Computed values

Formula & Symmetry & Case & Functional & Remark & Result \\
\hline
Bi2S2Se & Immm & - & PET-OMAD-S (machine-learned potential) & - & average volume per atom 29.3 A^3/atom \\
Cs2NaInH6 & Fm-3m & - & GGA-PBEsol & - & lowest q = 0 optical phonon frequency ν_opt (minus sign if imaginary) 74.60 1/cm; ⟨ε_∞⟩ 4.148; polarization-averaged long-wavelength refractive index 2.037; birefringence (n_e − n_o) 0.000 \\
Pd4Au & Immm & +1.5% biaxial strain in the (010) plane, other dimensions held & GGA-PBEsol & - & electronic density of states near the Fermi level (within about 0.2 eV) 1.876 states/eV per atom; E_strained − E_unstrained 8.398 meV per atom; average in-plane normal stress (+ tensile, − compressive) 5.563 GPa \\
Mg6TiO8 & Fm-3m & - & MS1 & - & hole eff. mass (directional harmonic avg.) 2.046 m_0 \\
SrCd2Ag3 & P6/mmm & - & GGA-PBEsol & - & intrinsic resistivity at 300 K 9.8 micro-ohm cm \\
Si2CN4 & Aea2 & ε = +2.4% along [100], all other strain components zero & HSE06 & without LO-TO splitting & top zone-centre optical mode 2333 1/cm \\
ScInAl2N4 & R-3m & - & LDA & - & average electron effective mass 0.48 m_0 \\
TaAlCu4 & F-43m & - & HSE06 & - & electronic density of states near the Fermi level (within about 0.2 eV) 0.721 states/eV per atom \\
Mg3CdZn2S6 & P3m1 & - & LDA & - & average electron effective mass 0.21 m_0 \\
SrPb2O2Br2 & C2/m & - & rVV10 & without LO-TO splitting & top zone-centre optical mode 400 1/cm \\
MgNa2SnSSe3 & Cm & - & r²SCAN & - & calculated band gap 1.47 eV \\
CsRbLi2I4 & Imm2 & - & r²SCAN+D3(BJ)-ATM & doubtful: it includes the strain energy of another functional's geometry & E_f -1.75 eV per atom \\